Simulation summary

A neutral O self-interstitial in Pb$_2$TiSnO$_6$ (space group I4mm, no. 107) (30-atom host supercell) was studied in GGA-PBE, where its total spin magnetic moment of the cell equals 2 Bohr magnetons and its largest on-site spin moment equals 1.242 Bohr magnetons.

Within r2SCAN+D3(BJ), a neutral F interstitial in cubic SrF2 (space group Fm-3m) (24-atom cell, F-rich) (remark: doubtful: it includes the strain energy of another functional's geometry) is found to have an E$_{form}$ of 0.71 eV.

Within GGA-PBE, the (100) surface of ZrGeSb (space group P4/nmm) (5.7 Å film) is found to have a workfunction of 4.08 eV.

Within GGA-PBE, the AuCu3-type ScIn$_3$ (111) surface (space group Pm$\bar{3}$m, no. 221) (d$_{slab}$ = 7.7 Å) (remark: doubtful: it includes the strain energy of another functional's geometry) is found to have an E$_{surf}$ of 0.56 J m⁻².

An ultrathin sheet of GeS was studied in HSE, where its calculated largest eigenvalue gap in the neighborhood of the Fermi level equals 2.431 eV and its calculated HOMO-LUMO energy gap ΔE$_{HL}$ equals 2.431 eV.

An ultrathin sheet of WSeTe (space group P$\bar{3}$m1, no. 164) (1 layer thick) was studied in r2SCAN+D3(BJ), where its energy of cleavage equals 0.46 J m⁻².

Within GGA-PBEsol, the (11-20) surface of NiCuAl (space group P3m1) (6.7 Å film) is found to have a mean distance to the closest neighbouring atom of 2.392 Å, a slab thickness d between the centres of the outermost atoms of 5.710 Å and a minimum distance between any two atoms of 2.323 Å.

Within GGA-PBE, the Pb$_6$S$_3$Se$_2$Te (100) surface (space group C2/m, no. 12) (d$_{slab}$ = 6.4 Å) (remark: doubtful) is found to have a workfunction of 4.17 eV.

BaCaSn$_2$O$_6$ (space group P4/mmm, no. 123) was studied in rigid-ion Morse (force field), where its V/N equals 13.5 Å3/atom.

A C substitutional on N (next to 2 Al and 2 Ga) in ordered Ga$_{0.2}$Al$_{0.8}$N (space group Imm2, no. 44) (10% C-doped) was studied in GGA-PBEsol (remark: doubtful), where its calculated largest eigenvalue gap in the neighborhood of the Fermi level equals 2.038 eV.

the TaW (100) surface (space group C2/m, no. 12) (d$_{slab}$ = 16.0 Å) was studied in r²SCAN (remark: doubtful: it includes the strain energy of another functional's geometry), where its E$_{surf}$ equals 3.65 J m⁻².

the rock-salt TiC (110) surface (d$_{slab}$ = 12.3 Å) was studied in WC, where its workfunction equals 3.95 eV. When it is measured, the work function is 3.7 eV ((110) face).

Within revPBE+D3(BJ), a Cd substitutional on In in zinc-blende InP (1 in every 16 substituted) is found to have a calculated largest eigenvalue gap in the neighborhood of the Fermi level of 0.487 eV and a calculated HOMO-LUMO energy gap ΔE$_{HL}$ of 0.000 eV. In experiments on undoped InP (F-43m), the band gap is 1.41 eV (direct).

Li$_3$Ga$_2$ (space group R$\bar{3}$m, no. 166) was studied in SCAN, where its electronic density of states near the Fermi level (within about 0.4 eV) equals 0.176 states/eV per atom.

Within vdW-DF-cx, the CdHgZn$_2$S$_4$ (11$\bar{2}$0) surface (space group P3m1, no. 156) (d$_{slab}$ = 10.0 Å) is found to have a CBM depth below vacuum of 4.05 eV.

Within LAK, Cs$_3$RbWSeO$_6$ (space group P3, no. 143) (remark: doubtful: it includes the strain energy of another functional's geometry) is found to have an E$_{mix}$ (ref. Cs$_4$WSeO$_6$ and Rb$_4$WSeO$_6$, both P3) of 0.530 meV per atom.